We ran ωB97M-V//r2SCAN+rVV10 on the reaction Ru(PhEt)(Et-chd·H)* + H2 → RuH(PhEt)* + Et-chd·H2 on amorphous HfO2 with 6.7 OH per nm², carrying the product of O-H* + Ru(PhEt)(Et-chd) → O-Ru(PhEt)(Et-chd·H)* (1.19 nm² cell) (remark: not checked against measurements; a lower path may exist; one patch of a glass that a learned potential made; the precursor's own reaction is doubtful; the saddle may be that of another motion) and found that its activation barrier relative to the adsorbed state is 1.33 eV and its E<sub>TS</sub> − E(separated reactants) is 1.16 eV. We ran transition-state theory on optB88-vdW//r2SCAN+rVV10 on bis(ethylcyclopentadienyl)ruthenium adsorbed on a full inhibitor layer of octylphosphonic acid (bound by OctPO3H2 → PC8H18O3* + ½ H2; 5.0 per nm²) on clean TiN(100) surface (supercell area of 1.78 nm²) (remark: not checked against measurements; its electronic state is in doubt; with estimated vibrations) and found that its log10 of the rate coefficient for molecular desorption in s⁻¹ at 150 °C is 11.3 and its log10 of the rate coefficient for molecular desorption in s⁻¹ at 250 °C is 12.6.